## am-InGaZnO4, O atom (bonded to 1 In and 2 Ga; 3.23 Å from the defect) at an O vacancy holding two H (charge +2; as one H on metal and a hydroxyl; the missing O was bonded to 3 In and 1 Zn; nearest metals In at 1.8 Å, Zn at 2.0 Å, In at 2.4 Å, In at 2.6 Å and Ga at 3.5 Å)
LAK on r2SCAN geometries results
remark: such values missed their lab check; a learned potential made the glass; includes a lasting rearrangement of the glass
nuclear quadrupole coupling constant C_Q of ¹⁷O: 3.90 MHz